Compound & Space group & measured & Method & E_form [eV atom⁻¹] \\
\hline
Li2B4O7 & I41cd & formation enthalpy -803.6 kcal/mol (polycrystal, 298 K, solution calorimetry) & r²SCAN & -2.59 \\
ZrCl3 & P63/mcm & ZrCl3 (phase not stated): formation enthalpy -179 kcal/mol (single crystal, 298.15 K) & rev-vdW-DF2 & -1.94 \\
Ti4Tc & I4/m & - & r²SCAN & -0.25 \\
Cs2VOF5 & I4mm & - & r²SCAN & -3.08 \\